First-principles data

Calculations on an In atom (bonded to 5 O and 1 H; to 5 O without the defect; 2.29 Å from the defect) at an O vacancy holding one H (charge +1; as H on metal; the missing O was bonded to 3 In and 1 Ga; nearest metals Ga at 1.8 Å, In at 2.2 Å, In at 2.3 Å, In at 2.3 Å and In at 3.4 Å) in amorphous InGaZnO_x (In/Ga/Zn molar ratio 5/1/3) with r2SCAN meta-GGA (remark: not checked against measurements; a learned potential made the glass; without the cell's charged background, about 0.2 eV higher per unit of positive charge; with the core hole its sign may differ) yield an In 1s binding energy shift in the initial-state approximation, relative to the In mean in the pristine film of 0.58 eV and an initial-state In 1s core-level shift (CLS) from the same atom's binding energy in the pristine structure of 0.42 eV.

With r²SCAN-D4//rev-vdW-DF2, we obtain for ZnCl$_{2}$ in the solid state (framework structure, space group P21/c, 12 formula units per primitive cell) (remark: the same calculation in rev-vdW-DF2 missed its lab check on differences between like compounds; melting and decomposition are ignored) a decimal logarithm of the saturated vapour pressure in Pa at 25 °C of -11.7, a decimal logarithm of the saturated vapour pressure in Pa at 250 °C of -0.9, a decimal logarithm of the saturated vapour pressure in Pa at 300 °C of 0.3, a decimal logarithm of the saturated vapour pressure in Pa at 350 °C of 1.3 and a T$_{sub}$ at a vapor pressure of 1 Torr of 667 K.

Calculations on wurtzite AlN with Mg on 8.33% of the cation sites and Si on 8.33% of the cation sites ((0001) film at +2% biaxial strain, one quasi-random Al40Mg4Si4N48 cell, single domain) with r2SCAN meta-GGA (remark: not checked against measurements) yield a piezoelectric constant e$_{33}$ of 1.84 C m⁻², a piezoelectric constant e$_{31}$ of -0.45 C m⁻², a piezoelectric constant e$_{15}$ of -0.16 C m⁻² and a clamped-film piezoelectric coefficient e$_{31}$,f of -1.06 C m⁻².

Calculations on SeHI → SeI + H (gas phase) with CCSD(T)//ωB97X-D3(BJ) (remark: not checked against measurements) yield a bond dissociation energy (BDE) at 0 K of 2.94 eV.

Calculations on the third transition state of the Si-N cleavage reaction in the aqueous etching of SiBN by H$_{3}$PO$_{4}$ (modeled with the Si(NH$_{2}$)$_{3}$-NHBH$_{2}$ cluster) (3 further explicit waters, etchant at 1 mol/L, associative path; at this point: Si-N breaks) with B3LYP-D4/C-PCM yield a silicon–nitrogen separation along the bond to the leaving group of 2.434 Å and an imaginary frequency (absolute value) of 150 cm^-1.

Calculations on a short-circuited RuO$_{2}$(100)/ZrO$_{2}$(001)/RuO$_{2}$(100) capacitor with a polar Pca2_1 film and O-terminated electrodes (8 cation planes thick, rutile RuO2 strained to fit the film, abrupt single-domain model, polarization counted from cubic fluorite, polarity named as it started, planes counted from the interface that the polarization points away from) with r²SCAN+rVV10 (remark: not checked against measurements; the film's middle turned into the tetragonal phase; an electrode reconstructed) yield a mean QTAIM charge of the cations in cation plane 7 of 2.68 e and a mean QTAIM charge of the cations in cation plane 8 of 2.65 e.

Calculations on Ta(CH$_{3}$)$_{3}$Cl$_{2}$ on the Al-terminated (110) surface of Al$_{3}$Ta with r²SCAN+rVV10//rev-vdW-DF2 (remark: the same calculation in rev-vdW-DF2 missed its lab check; an adsorbed state has a lower form, perhaps behind a barrier) yield an E$_{ads}$ (negative if bound) of -0.56 eV and a formation energy relative to Ta(s), CH$_{4}$(g), HCl(g) and H$_{2}$(g) of 0.22 eV.

Calculations on an F atom (bonded to N; one of 3 alike) of intact adsorbed NF3 on clean C54-TiSi$_{2}$(001) (adsorption density 0.64 nm⁻²) with PBEsol ΔSCF on r²SCAN+rVV10 geometries (remark: not checked against measurements; the thin slab distorts; the surface is metastable, as it has a lower form; at best metastable, as a reacted form is lower) yield a F 1s core-electron binding energy shift (ΔCEBE) relative to F bound to N in an isolated NF$_{3}$ molecule once the adsorbate-free substrate's work function is added of -4.25 eV.

Calculations on the isolated neutral He–Cr diatomic system (lowest electronic state found, relative to the separated-atom limit) with scalar-relativistic ωB97M-V (remark: not checked against measurements) yield an E$_{int}$ at R = 1.2 Å of 5.028 eV, an E$_{int}$ at R = 1.3 Å of 3.311 eV, an E$_{int}$ at R = 1.4 Å of 2.268 eV, an E$_{int}$ at R = 1.5 Å of 1.644 eV, an E$_{int}$ at R = 1.6 Å of 1.175 eV and an E$_{int}$ at R = 1.8 Å of 0.662 eV.

Calculations on the isolated neutral S–Sc diatomic system (lab energies for Sc on stationary S, classical scattering off the repulsive wall of the lowest electronic state found) with scalar-relativistic r²SCAN (remark: not checked against measurements) yield a cross-section for nuclear stopping at an energy of 240 eV of 382 eV Å², a cross-section for nuclear stopping at an energy of 721 eV of 678 eV Å², a cross-section for nuclear stopping at an energy of 2402 eV of 1020 eV Å² and a cross-section for nuclear stopping at an energy of 7207 eV of 1340 eV Å².

Calculations on the etch step (*Si)3Si• + NF3(g) → (*Si)3SiF + NF2(g) (the dangling bond taking F from NF3) on Si(111) covered by 1 ML F (one per top Si atom) (1.15 nm² surface cell) with rev-vdW-DF2//r²SCAN+rVV10 (remark: not checked against measurements) yield an adsorption energy of the reactant in the initial state, negative when bound of -0.16 eV, a net reaction energy including product desorption, relative to the separated reactants of -2.95 eV, an energy of reaction from the isolated reactants to the adsorbed products, without desorption of -3.04 eV and an energy of the desorbed gaseous product relative to its adsorbed state of 0.09 eV.

Calculations on N on O's site in amorphous In-Zn oxide (In:Zn = 1:1) (at an O site originally bonded to Zn at 1.86 Å, Zn at 1.88 Å, In at 2.07 Å) with r2SCAN meta-GGA (remark: a learned potential made the glass; not checked against measurements, and a related check on crystals missed; a single hole may be bound too weakly; one site in one model) yield an effective electron–electron correlation energy U of 0.92 eV.